[LDA on rescaled PBEsol geometries] Cu (space group Fm-3m), solute Co on the (111) surface, unreconstructed, with the B step (close-packed, with a triangular microfacet), on the vicinal (332) surface with terraces 11.7 Å wide, one Co per 7.6 Å of step, with Co as an adatom on the terrace, in an hcp hollow: Co magnetic moment = 1.8 μ_B